According to HSE06@PBE, the (001) surface of rock-salt MgS (Fm-3m) (7.8 Å film) has an electron affinity of 2.4 eV.